Calculated properties

We ran r2SCAN+rVV10 on rescaled rev-vdW-DF2 geometries on a chemisorbed atomic H layer on the Mo(100) surface (15.1 × 10¹⁴ H atoms/cm²) (remark: the same calculation in rev-vdW-DF2 missed its lab check on pure metals) and found that its average adsorption energy per hydrogen atom relative to ½ H2(g), exothermic adsorption negative is -0.69 eV.
We ran r2SCAN+rVV10 on the band of the Si-Si stretch of SiH2 bonded to two Si (mixed with the Si-Si stretch of SiH3 bonded to Si; one mode per cell) at the reacting site after the step Si2H6(g) → Si2H5* + H* (at two neighbouring top atoms (bare Si and bare Si)) on otherwise H-terminated Si(111) (simulation cell of 1.2 nm²) (remark: not checked against measurements; the product may have lower forms) and found that its IR intensity per cell from the dynamic dipole normal to the surface is 0.1 km/mol.
When the dissociation of adsorbed RuCl4 into adsorbed RuCl3 and Cl on the H-covered, Al-terminated RuAl(100) surface (16.7 H nm⁻²) (slab cell with a surface area of 1.07 nm²) is calculated with r2SCAN+rVV10//rev-vdW-DF2 (remark: the same calculation in rev-vdW-DF2 missed its lab check on clean surfaces' barriers; the layer rearranges into a higher form than its reference, and a lower one may exist; may be bound too weakly, as this method favours another spin), the change in transition-state energy from the clean surface, with both energies relative to the gas is -0.36 eV.
When a Hf atom (bonded to 5 O at 1.99 to 2.24 Å; 2.1 Å from the defect's centre; 3.0 Å into the amorphous HfO2 from the interface) at an O vacancy (charge 0; 3.2 Å into the amorphous HfO2 from the interface) in a stack of HfO2 on Si(001) is calculated with PBEsol ΔSCF on HSE06 geometries (remark: atoms' shifts narrowly missed their lab check; one small model of the interface; the frozen core made Hf's shifts 21% too large in test molecules), the EB − ⟨EB⟩ for Hf 4f (average taken inside the amorphous HfO2 without the defect) is -0.49 eV, the initial-state contribution to the Hf 4f core-level shift relative to the mean line position inside defect-free amorphous HfO2 is 0.03 eV and the final-state relaxation component of the hafnium 4f photoemission shift from the average line inside the amorphous HfO2 before the defect is introduced is -0.52 eV.
We ran HSE06 on r2SCAN geometries on an O atom (bonded to 1 In, 1 Ga and 2 Zn; 3.05 Å from the defect) at an O vacancy (charge +2; the missing O was bonded to 1 In, 2 Ga and 1 Zn; nearest metals In at 2.0 Å, Ga at 2.3 Å, Zn at 2.4 Å, Ga at 2.4 Å and In at 2.7 Å) in amorphous phase of In-Ga-Zn-O with 1:3:2 cation stoichiometry (remark: such values missed their lab check; a learned potential made the glass; includes a lasting rearrangement of the glass) and found that its oxygen-17 quadrupolar coupling C_Q is 3.18 MHz.
When an O atom (bonded to 2 In and 1 Ga at 1.90 to 2.26 Å) in amorphous In-Ga oxide (In:Ga = 1:5) (defect-free, quenched sample 6) is calculated with r2SCAN with semicore states (remark: such values missed their lab check; a learned potential made the glass), the oxygen-17 quadrupolar coupling C_Q is 4.94 MHz.
When an ordered monolayer of the amine C12H27N (R-NH2 → RNH2*, R = dodecyl) on bare Au(111) (5.49 molecules per nm², 2 per cell) is calculated with optB88-vdW on rev-vdW-DF2 geometries (remark: not checked against measurements; without the herringbone reconstruction; not every molecule is bonded to the surface), the per-molecule reaction energy ΔEr (from the uncoated surface and gaseous reactant, ΔEr < 0 favorable) is -2.01 eV.
When aluminum substituting for hafnium neighboring fluorine substituting for oxygen (Al_Hf–F_O) in polar orthorhombic hafnium oxide in Pca21 (charge +1, spin 1/2, on the O site with 3 Hf at a mean 2.10 Å, about C1 symmetry, nucleus: Hf with 7 O at 2.01 to 2.55 Å, 2.55 Å from the atom with the most spin) is calculated with PBEsol on HSE06 geometries (remark: a lower, rearranged state exists; the electron may be partly the host's own), the atomic spin population (Voronoi partitioning) is -0.001 electrons.
When the reaction Mg* + 2 F* + SiCl4(g) → Mg vacancy + MgFCl(g) + SiFCl3(g) at a top Mg atom (originally bonded to 3 O and 3 F) on fluorinated MgO(111), with 13.1 F per nm² (cell area 1.22 nm²) is calculated with RPBE//r2SCAN+rVV10 (remark: r2SCAN+rVV10 missed its lab check on which materials etch), the ΔE_rxn per atom removed (overall reaction) is 4.46 eV.
When an ordered monolayer of the thiol C10H5F17S (R-SH → RS* + H*, R = 1H,1H,2H,2H-perfluorodecyl, H* on a surface anion) on bare tetragonal SrTiO3(001), TiO2-ended (2.2 molecules per nm², 2 per cell) is calculated with rev-vdW-DF2 (remark: this kind of calculation missed its lab check; such changes were mostly too negative), the work function shift ΔΦ on coating (vacuum-level step, excluding band bending) is 0.61 eV.
We ran harmonic transition-state theory on r2SCAN+rVV10//rev-vdW-DF2 on the reaction SiH3N(CH3)2* → SiH2N(CH3)2* + H* on Si-terminated CoSi2(111) precovered with 3.6 CO per nm² (1.12 nm² cell) (remark: the same calculation in rev-vdW-DF2 missed its lab check on clean surfaces' barriers; may be too fast, as any rise to the separated fragments isn't counted) and found that its lg(k_fwd/s⁻¹) at 200 °C is 6.8, its lg(k_fwd/s⁻¹) at 300 °C is 7.7 and its lg(k_fwd/s⁻¹) at 400 °C is 8.3.
We ran harmonic transition-state theory on r2SCAN+rVV10//rev-vdW-DF2 on the reaction SiH4* + Cl* → SiH3* + HCl* on Si-terminated MnP-type RhSi(011) (axes b < a < c) precovered with 8.8 Cl per nm² (A = 1.58 nm²) (remark: the same calculation in rev-vdW-DF2 missed its lab check on clean surfaces' barriers; DFT didn't follow the whole path) and found that its 200 °C forward rate constant per site at unit coverages, log10(k/s⁻¹) is 2.4, its 300 °C forward rate constant per site at unit coverages, log10(k/s⁻¹) is 3.8, its 400 °C forward rate constant per site at unit coverages, log10(k/s⁻¹) is 4.8 and its lg(k_rev/s⁻¹) at 300 °C, site-normalised, unit coverages is 0.7.
When the reaction Zr(cyclo[CCHCHCHCH])(CH3)2(Cp)* → Zr(CH3)2(Cp)* + cyclo[CCHCHCHCH]* on Si-terminated ZrSi2(021) (axes c < a < b) is calculated with r2SCAN+rVV10//rev-vdW-DF2 (remark: this method puts whole depositions too far uphill), the reaction energy at infinite separation of the adsorbed species is -0.04 eV.
When an ordered monolayer of the sulfonic acid C8H18O3S (R-SO3H → RSO3* + H*, R = octyl, H* on a surface anion) on uncoated hexagonal La2O3 (0001) (coverage 2.99 molecules nm⁻², 2 per surface cell) is calculated with optB88-vdW on rev-vdW-DF2 geometries (remark: not checked against measurements; includes a rearrangement of the surface), the per-molecule reaction energy ΔEr (from the uncoated surface and gaseous reactant, ΔEr < 0 favorable) is -3.54 eV.
We ran r2SCAN with semicore states on an In atom (bonded to 6 O at 2.11 to 2.31 Å) in amorphous In-Ga oxide (In:Ga = 3:1) (defect-free, quenched sample 8) (remark: such values missed their lab check, which had only other elements; a learned potential made the glass) and found that its C_Q (e²qQ/h) of ¹¹⁵In is 138 MHz.
When wz-ZnO with a cation-site Cd concentration of 8.33% ((0001) film, in-plane biaxial strain -3%, a single quasi-random Zn44Cd4O48 configuration, best (lowest) unconstrained path found for reversing P in 48 f.u.) is calculated with PBEsol (remark: not checked against measurements), the polarization reversal barrier is 65.8 meV per formula unit.
When the reaction Al(C2H5)2* → Al(C2H5)* + C2H5* on Al-terminated NiAl(100) is calculated with RPBE//rev-vdW-DF2 (remark: this method puts whole depositions too far uphill), the reaction energy at infinite separation of the adsorbed species is -1.02 eV.
When boron substituting for gallium neighboring antisite gallium on the arsenic sublattice (B_Ga–Ga_As) in zinc-blende gallium arsenide in F-43m (charge -1, spin 1/2, about Cs symmetry, nucleus: Ga with 4 As at 2.46 to 2.47 Å, 6.21 Å from the atom with the most spin, mean of 2 alike) is calculated with HSE06 (remark: the isotropic part lacks core polarization), the smallest-magnitude principal value of the ⁶⁹Ga hyperfine tensor is 43.9 MHz, the middle principal value of A(⁶⁹Ga) by magnitude is 45.1 MHz and the principal value of A(⁶⁹Ga) with the greatest magnitude is 66.4 MHz.
When the reaction Cu(CH3CH(CH2)CH3)* → Cu(CH3C(CH2)CH3)* + H* on Al/Cu-terminated θ-CuAl2(101) is calculated with r2SCAN+rVV10//rev-vdW-DF2 (remark: the same calculation in rev-vdW-DF2 missed its lab check; a bond is so stretched that an adsorbate may be little more than its pieces), the Ea from the adsorbed reactant is 0.89 eV.
When Br-doped CdTe (F-43m, 2.3×10²⁰ cm⁻³, 1.56% of Te sites substituted) (ordered neutral dopants, r2SCAN+rVV10 lattice parameters of the pristine host, spin-orbit coupling neglected) is calculated with TASK on r2SCAN geometries (remark: the same calculation in HSE06 missed its lab check), the Burstein–Moss shift ΔEBM (undoped host, rigid bands, same electron concentration) is 0.731 eV, the optical mass for the same number of electrons added to the frozen bands of the undoped host is 0.298 m_0 and the unscreened plasma frequency ħω_p (rigid-band model of the undoped host, same electron density) is 1.02 eV.
We ran PBE0-D3(BJ)/SMD//B3LYP-D4 on the aqueous cleavage of the Ge-Ge bond of GeH(GeH3)(OH)-GeH3 (a cluster model of germanium) by NH2O⁻ (3 further explicit waters, etchant at 1 mol/L, associative path) (remark: this method missed its lab check; the vibrations don't confirm a saddle) and found that its free energy of the Ge–Ge cleavage transition state TS2 at 25 °C relative to the reactants at infinite separation is 71.1 kJ/mol.
We ran ωB97M-V//ωB97X-D3(BJ) on the gas-phase protolysis ScCp2Cl + HCOOH → Sc(HCOO)CpCl + CpH (remark: this method missed its lab check on transition metals' reaction enthalpies) and found that its ΔHr(T = 298 K) is -40.3 kJ/mol, its Gibbs free energy of reaction at 100 °C and 1 bar is -43.7 kJ/mol, its Gibbs free energy of reaction at 200 °C and 1 bar is -44.5 kJ/mol, its Gibbs free energy of reaction at 300 °C and 1 bar is -45.3 kJ/mol and its Gibbs free energy of reaction at 400 °C and 1 bar is -46.1 kJ/mol.
When gaseous Mo(EtCp)H2 (name: (ethylcyclopentadienyl)dihydridomolybdenum) is calculated with binary-encounter-Bethe (BEB) theory on G0W0 levels//ωB97X-D3(BJ) (remark: not checked against measurements), the maximum total electron ionization cross section σ_max is 24.6 Å² and the electron energy at the ionization cross section maximum is 70 eV.
When palladium substituting for zirconium (Pd_Zr) in monoclinic zirconia in P21/c (N↑ − N↓ equivalent to 1 μB at q = -3 and 0 μB at q = -4) is calculated with HISS (remark: it has rearranged away from the named sites; a lower electronic state was found; the carrier changes its orbital on the way; one vibration describes it poorly; such barriers missed their lab check, and real ones can be far lower), the classical thermal barrier for electron capture from the 1D configuration-coordinate model, starting charge state -3 is 0.91 eV and the Marcus barrier height for electron trapping at the defect with charge -3 is 0.24 eV.